BLYP predicts that Cu3NiTi4 (No. 25) has an average DOS within approximately ±0.4 eV of the Fermi level of 0.662 states/eV per atom.